Simulation summary

## ZnCa [Pm-3m, #221]
TPSS results
remark: doubtful: it includes the strain energy of another functional's geometry
enthalpy of formation: -0.2 eV atom⁻¹

## V2TiHfSe2Te6 [P1, #1]
r2SCAN+D3(BJ)-ATM results
remark: doubtful: it includes the strain energy of another functional's geometry
enthalpy of formation: -0.8 eV atom⁻¹

## Ni2IrGe4 [R-3m, #166]
GAM results
enthalpy of formation: -0.1 eV atom⁻¹

## cesium dibromoiodide [P63/mmc, #194]
PET-MAD-S 1.6+D3(BJ) (machine-learned potential) results
remark: doubtful: it relaxed to a cell whose proportions differ from the given one's by over 8%
enthalpy of formation: -1.3 eV atom⁻¹

## MnRuLaSi2 [I-4m2, #119]
r2SCAN results
enthalpy of formation: -0.8 eV atom⁻¹

## Zn2PbO3 [Immm, #71]
LDA results
remark: doubtful: it includes the strain energy of another functional's geometry
enthalpy of formation: -1.5 eV atom⁻¹

## Ta3Al [Immm, #71]
RPA@r2SCAN results
enthalpy of formation: -0.1 eV atom⁻¹
experimental value: Ta3Al (phase not stated): formation enthalpy = -37.2 kJ/mol (298 K, Knudsen effusion mass spectrometry)

## Sn6S2PoTe3 [C2/m, #12]
HSE06 results
remark: doubtful: it includes the strain energy of another functional's geometry
enthalpy of formation: -0.2 eV atom⁻¹

## CoIrVGe [P4mm, #99]
TM results
enthalpy of formation: -0.2 eV atom⁻¹

## SrCa2In4O9 [R32]
HSE06 results
remark: doubtful: it includes the strain energy of another functional's geometry
enthalpy of formation: -2.1 eV atom⁻¹

## Ti3NiTe6 [R-3]
r2SCAN+rVV10 results
enthalpy of formation: -0.7 eV atom⁻¹

## Sb3GaS4Te2 [Cm, #8]
LDA results
remark: doubtful: it includes the strain energy of another functional's geometry
enthalpy of formation: -0.1 eV atom⁻¹